Within r2SCAN+rVV10, the reaction Hf(NMe2)4 → C8H23HfN4* + H* (by C-H scission; Hf(NMe2)4 = tetrakis(dimethylamido)hafnium) at a full inhibitor layer of ethanol (bound by EtOH → C2H5O* + ½ H2; 5.4 per nm²) on bare cobalt(0001) (1.47 nm² cell) (remark: an unconfirmed saddle; the inhibitors move aside, over an unknown barrier) is found to have a Bader charge of the reacting Co atom at the transition state of 0.11 e, a Bader charge of the reacting C atom at the transition state of 0.28 e and a Bader charge of the reacting H atom at the transition state of -0.17 e.